compound; system; method; remark; energy change of the overall reaction per etched atom [eV]
α-AlF3(01-12) plus one AlF3 unit; reaction Al* + 3 F* + CO(g) → AlF3(CO)(g) at the added Al atom (originally bonded to 5 F), lateral cell area of 1.92 nm²; ωB97M-V//r²SCAN+rVV10; not checked against measurements; 2.70